DFT results

Q: What does LAK on r2SCAN geometries give for an O atom (bonded to 2 In and 1 Ga; 2.80 Å from the defect) at an O vacancy (charge 0; the missing O was bonded to 2 In and 1 Ga; nearest metals In at 1.9 Å, In at 1.9 Å, Ga at 3.0 Å, In at 3.1 Å and Ga at 3.5 Å) in InGaZnO$_4$ in the amorphous state (remark: such values missed their lab check; a learned potential made the glass)?
A: The nuclear quadrupole coupling constant C_Q of ¹⁷O is 4.43 MHz.